Simulation summary

DFT (r2SCAN) run on Ba2Pt3(110) slab (Cmce, #64), 4.9 Å film finished: IP = 3.10 eV
DFT (r2SCAN) run on ordered InP0.5As0.5(110) slab (P4/mmm, #123), 8.3 Å film finished: mean nearest-neighbour (NN) spacing = 2.732 angstrom, height difference between the highest and lowest nuclei in the film = 5.881 angstrom, minimum distance between any two atoms = 2.636 angstrom
GAM run on BeTlBr3(001) slab (C2/m, #12), 5.4 Å film (remark: doubtful: it includes the strain energy of another functional's geometry) finished: surface energy per unit area = 0.05 J m-2
N12 run on Ti5Te4 (I4/m, #87), Mn at the Ti position (Mn_Ti) (12-fold site), 10% Mn (remark: doubtful) finished: net spin magnetization integrated over the cell = 1.54 Bohr magnetons